Calculations on the gas-phase reaction Sr(OtBu)2 → Sr(OtBu) + OtBu with CCSD(T)//PBE0-D3(BJ) (remark: not checked against measurements) yield a bond dissociation enthalpy at 298 K of 395.0 kJ/mol.